Calculated properties

## amorphous InGaZnO4 of low density (4.75 g/cm³), Zn atom (bonded to 3 O; 3.31 Å from the defect) at an O vacancy (charge +2; the missing O was bonded to 1 In and 1 Ga; nearest metals In at 2.4 Å, Ga at 2.5 Å, In at 3.0 Å, Ga at 3.3 Å and Zn at 3.3 Å)
DFT (r2SCAN) results
remark: not checked against measurements; a learned potential made the glass; includes a lasting rearrangement of the glass; without the cell's charged background, about 0.2 eV higher per unit of positive charge; with the core hole its sign may differ
Zn 1s BE shift (initial state only) vs. mean Zn BE of the defect-free film: 0.62 eV
change in the atom's initial-state Zn 1s binding energy on introducing the defect: 0.31 eV